[r2SCAN] Mg3Ca4 (space group R-3), neutral calcium antisite on the magnesium site (CaMg), 28-atom cell: mean radial displacement of the defect's first coordination shell (positive outward) = 0.047 angstrom, greatest distance moved by any host atom = 0.199 angstrom